Computed values

When the (100) surface of LaTiGe [P4/nmm] (10.3 Å film) is calculated with HSE12s (remark: doubtful), the work function is 3.13 eV.
We ran HSE12s+SOC on the (100) surface of Nb2In5 [P4/mbm] (5.0 Å film) and found that its work function is 4.45 eV.
When the (110) face of Ti3MoGa2 [P4/mmm] (6.8 Å slab) is calculated with DFT (r2SCAN), the work function is 4.51 eV.
When a neutral V(Te) center (next to 1 Mo and 2 Zr) in a sheet of ZrMo2Se4Te2 (27-atom supercell) is calculated with DFT (r2SCAN) (remark: doubtful), the work function is 4.98 eV.
When the (100) face of SrAuCuSi2 [I-4m2] (4.2 Å slab) is calculated with DFT-PBEsol, the work function is 3.59 eV.
When a (010) film of CaY2Te3 (about 9 Å thick) is calculated with hybrid DFT (HSE06), the work function is 2.63 eV.
When the (11-20) face of ZnInF6 [R-3] (5.3 Å slab) is calculated with mTASK, the work function is 10.16 eV.
We ran hybrid DFT (HSE06) on the (100) surface of CaZnPtGe2 [I-4m2] (8.3 Å film) and found that its work function is 3.99 eV.
We ran r2SCAN+SOC on the (110) face of Ti4AgZn [P4/mmm] (4.2 Å slab) and found that its work function is 4.11 eV.
When an ultrathin sheet of Hf2VTe6 [C2/m] (thickness of 2 layers) is calculated with rVV10, the work function is 5.15 eV.
When the (10-10) surface of Ta6Mo [R-3] (10.5 Å film) is calculated with mBEEF, the work function is 4.33 eV.
When the (001) face of Nb4CrN5 [I4/m] (4.3 Å slab) is calculated with DFT (r2SCAN), the work function is 2.88 eV.
When the (100) face of Tc2P3 [C2/m] (5.1 Å slab) is calculated with hybrid DFT (HSE06), the work function is 4.97 eV.
We ran DFT-PBEsol on an As(Si) center in a sheet of SiP (silicon phosphide) (substituted fraction x = 1/32) and found that its work function is 4.57 eV.
We ran TM on the (010) face of TaFeGe [Pnma] (7.6 Å slab) and found that its work function is 4.64 eV.
We ran DFT-PBEsol on a slab model of the (001) surface of TaPd2 (approx. thickness 12 Å, Ag instead of the outermost Pd) and found that its work function is 4.57 eV.
We ran MGGAC on a slab model of the (010) surface of Mg5Rh6Bi (approx. thickness: 13 Å, orientation: {110} (parent cubic basis)) and found that its work function is 4.34 eV.
We ran DFT (LDA) on the (10-10) face of HfNiGe [P63mc] (14.0 Å slab) and found that its work function is 4.91 eV.
When the (110) face of ordered Ba0.5Sr1.5Cu [C2/m] (4.2 Å slab) is calculated with DFT-PBEsol, the work function is 2.52 eV.
When the (11-20) face of La2Sc3 [R-3m] (5.1 Å slab) is calculated with r2SCAN+SOC, the work function is 2.90 eV.
When the (110) face of AuPb3 [I-42m] (8.5 Å slab) is calculated with DFT (r2SCAN), the work function is 3.70 eV.
We ran r2SCAN+SOC on an ultrathin sheet of WSnS2Se2 [Cm] (thickness of 3 layers) (remark: doubtful) and found that its work function is 5.88 eV.
We ran BEEF-vdW on a slab model of the (110) surface of Zr4FeAg (thickness ≈ 9 Å) and found that its work function is 3.38 eV.
We ran DFT-PBEsol on the (100) face of BaPd2InGe [P4/nmm] (4.5 Å slab) and found that its work function is 3.19 eV.